First-principles data

Task: estimate the r2SCAN result for LuSF in R-3m.
Answer: bulk modulus 90 GPa

Q: What does r2SCAN+U+rVV10 give for CuCoO2 in P63/mmc?
A: The bulk modulus is 210 GPa.

Task: estimate the r2SCAN result for Bi2OsO6 in C2/c.
Answer: bulk modulus 104 GPa

Task: estimate the r2SCAN+rVV10 result for Nb5Se4 in I4/m.
Answer: bulk modulus 128 GPa

Q: What does r2SCAN+rVV10 give for In2(CN2)3 in R-3c?
A: The bulk modulus is 81 GPa.

Task: estimate the r2SCAN+U result for Ba2VO4 in P2_1/c.
Answer: bulk modulus 69 GPa

Task: estimate the r2SCAN result for Sn2Te3 in Pnma.
Answer: bulk modulus 18 GPa

Task: estimate the r2SCAN result for TaRuPd2 in I4/mmm.
Answer: bulk modulus 245 GPa

Q: What does r2SCAN give for Sn5O2(PO4)2 in P-1?
A: The bulk modulus is 18 GPa.

Q: What does PBEsol give for Ga2Al4O9 in C2/m?
A: The bulk modulus is 184 GPa.

Task: estimate the r2SCAN+rVV10 result for Hf3SiO8 in P-43m.
Answer: bulk modulus 258 GPa

Task: estimate the LDA result for Zr3InN in Cmcm.
Answer: bulk modulus 145 GPa

Task: estimate the r2SCAN+U result for PbNi7Ta16O48 in P-1.
Answer: bulk modulus 191 GPa

Task: estimate the r2SCAN result for Ba24Hf5ReO36 in P-3.
Answer: bulk modulus 84 GPa

Task: estimate the r2SCAN+rVV10 result for Sc2GeSe in R-3m.
Answer: bulk modulus 82 GPa

Q: What does r2SCAN give for marcasite-type ruthenium diarsenide?
A: The bulk modulus is 163 GPa.